At the PBEsol level, the band of the rock of CH3 bonded to Hf (the lower in wavenumber of 2 such; one mode per cell) at the reacting site after the step O-H* + Hf(MeCp)2Me(OMe) → O-Hf(MeCp)2Me* + MeOH on α-cristobalite SiO2(101) slab bearing 4.9 single silanols (≡Si-OH) per square nanometer of surface (lateral cell size 1.6 nm²) (remark: not checked against measurements; the product may have lower forms) shows an IR intensity per cell from the dynamic dipole normal to the surface of 3.0 km/mol.